* Ce(HPO3)2 (space group P-3m1, #164): HSE06 computed layer band gap 3.30 eV
* Fe0.5Ti0.5Pt3 (space group Pm-3m, #221), random solid solution: r2SCAN mean nearest neighbour distances (Fe–Pt) 2.76 Å, mean nearest neighbour distances (Ti–Pt) 2.76 Å
* Bi3AsS6 (130) surface (space group Cmc2_1, #36), top layer 2 S, then Bi: r2SCAN+rVV10 tensile surface stress averaged over directions -0.3 N/m
* Au2(SeO3)2(SeO4) (space group Cmc2_1, #36), sulfur incorporated on the oxygen sublattice (S(O)), Wyckoff position 8b (0.08, 0.04, 0.18), chemical potentials fixed by the host's decomposition products: r2SCAN+rVV10 with HSE06 band edges formation energy with Fermi level in mid gap 6.81 eV
* CuMg2InS4 (001) surface (space group I-42m, #121), top layer half a layer of CuIn, then 2 S, from the bulk band edges: r2SCAN electron affinity 3.26 eV
* Mg2Si2AsP3 (space group C2, #5), missing magnesium atom (V(Mg)): DD-RSH-CAM (remark: further charges may be stable) transition level above valence band (-1/-2) 1.06 eV, transition level below conduction band (-1/-2) 1.03 eV
* La4As2O3S6 (110) surface (space group Iba2, #45), top layer S, then As and S, from the bulk band edges: HSE06 electron affinity 3.22 eV
* PuOI (space group P4/nmm, #129): HSE06 computed layer band gap 2.74 eV
* MgHgSi2P4 (space group I-4, #82), arsenic incorporated on the silicon sublattice (As(Si)), 2d position, fractional coordinates 0, 0.5, 0.75: r2SCAN with HSE06 band edges zero phonon line (hole capture at charge 0) 1.60 eV, relaxation energy (hole capture at charge 0) 0.21 eV, mean phonon energy (hole capture at charge 0) 38 meV, lower bound on the Huang Rhys factor (hole capture at charge 0) 5.6, classical barrier to nonradiative capture (hole capture at charge 0) 2.28 eV, emission peak if radiative (hole capture at charge 0) 1.39 eV
* ZnHfN2 (space group I41/amd), (101) surface, ending in ZnN over HfN, from the bulk band edges: r2SCAN electron affinity 3.29 eV
* BaNiZrS3 (001) surface (space group Cmcm, #63), top layer S, then Zr: r2SCAN work function 4.72 eV
* calcite-type CrBO3 (01-12) surface, top layer half a layer of BO, then O, from the bulk band edges: HSE06 ionization energy 8.80 eV